BiGaSn3In3 (Pmm2) was studied in LDA (remark: doubtful: it includes the strain energy of another functional's geometry), where its alloy formation enthalpy from the P4/mmm parent compounds In6GaBi and Sn6GaBi equals -5.342 meV atom⁻¹.